First-principles data

Al2SeTe2 quintuple layer of α-In2Se3 type (Te-Al-Se-Al-Te from the top), polar starting point (bottom metal in tetrahedra, top metal in octahedra), relaxed | HSE06 on r2SCAN+rVV10 geometries (remark: not checked against measurements) | out-of-plane 2D polarization (positive upward): -13.52 pC/m | electrostatic potential offset of the upper vacuum from the lower vacuum: -1.526 V